Calculated properties

Task: estimate the PBEsol result for Fe3AuNi8 (space group Pmmm) (remark: doubtful).
Answer: net magnetic moment μ 1.16 μ_B/atom

Q: What does LDA give for TiZr2 (space group P63/mmc)?
A: The net magnetic moment μ is 0.14 μ_B/atom.

Q: What does WC give for TiTaHf2O8 (space group Pmm2)?
A: The net magnetic moment μ is 0.08 μ_B/atom.

Task: estimate the PBEsol result for VSe (space group Fm-3m) (initial space group R-3m) (remark: not the ground state).
Answer: net magnetic moment μ 1.38 μ_B/atom

Q: What does PBE give for Fe2ScNaO4 (space group P4/mmm)?
A: The net magnetic moment μ is 0.74 μ_B/atom.

Q: What does PBE give for MnCo2Pt (space group Pmm2)?
A: The net magnetic moment μ is 1.67 μ_B/atom.

Q: What does PBE give for MnCd3O4 (space group Pm-3m) (-1.5% [001] uniaxial strain)?
A: The net magnetic moment μ is 0.00 μ_B/atom.

Task: estimate the r²SCAN+rVV10 result for CrPtO2 (space group C2/m).
Answer: net magnetic moment μ 0.00 μ_B/atom

Task: estimate the optB86b-vdW result for VNb2HfO8 (space group Cmmm) (+1.6% uniaxial deformation along [001], cell otherwise fixed).
Answer: net magnetic moment μ 0.24 μ_B/atom

Task: estimate the PBEsol result for Mn3Cu3ZnAl5 (space group P4mm) (+1.6% uniaxial strain along [100], other dimensions held).
Answer: net magnetic moment μ 0.54 μ_B/atom

Task: estimate the PBE result for CoRuMoTi (space group Pmmm) (in the WMoRuCo lattice).
Answer: net magnetic moment μ 0.00 μ_B/atom

Task: estimate the r²SCAN result for Pt2Co3Mn3 (space group P4mm) (biaxial ε∥ = -1%, (001) plane) (remark: not the ground state).
Answer: net magnetic moment μ 2.27 μ_B/atom

Task: estimate the PBE result for Pb2CoMnY2 (space group P-4m2).
Answer: net magnetic moment μ 0.74 μ_B/atom

Q: What does LDA give for W3Co3Ge2Si (space group P-62m)?
A: The net magnetic moment μ is 0.03 μ_B/atom.

Task: estimate the PBEsol result for a two-dimensional (2D) nanosheet of NiCl2 (in the ZnCl2 lattice).
Answer: net magnetic moment μ 0.67 μ_B/atom

Task: estimate the vdW-DF-cx result for NiPdPtFe (space group R3m).
Answer: net magnetic moment μ 0.99 μ_B/atom

Task: estimate the PBE result for FeCuOSe (space group P3m1) (remark: not the ground state).
Answer: net magnetic moment μ 1.08 μ_B/atom

Q: What does WC give for a sheet of SnNiBr4 (on the lattice of CoNiBr4)?
A: The net magnetic moment μ is 0.32 μ_B/atom.

Task: estimate the HSE06 result for Cr2S3 (space group R-3) (+2.4% uniaxial strain along [0001]).
Answer: net magnetic moment μ 0.00 μ_B/atom

Task: estimate the PBEsol result for ZnNi2O4 (space group Fd-3m) (-2% biaxial strain in the (111) plane).
Answer: net magnetic moment μ 0.28 μ_B/atom

Task: estimate the WC result for Ga2MnO4 (space group Fd-3m) (remark: not the ground state).
Answer: net magnetic moment μ 0.71 μ_B/atom

Task: estimate the r²SCAN result for V3TlO8 (space group P21/m).
Answer: net magnetic moment μ 0.00 μ_B/atom

Q: What does PBEsol give for Fe4MnV (space group P-6m2) (biaxial ε∥ = +3%, (0001) plane) (remark: doubtful)?
A: The net magnetic moment μ is 1.20 μ_B/atom.

Task: estimate the PBEsol result for MnNaAs (space group P4/nmm) (biaxial ε∥ = +1.2%, (110) plane).
Answer: net magnetic moment μ 0.00 μ_B/atom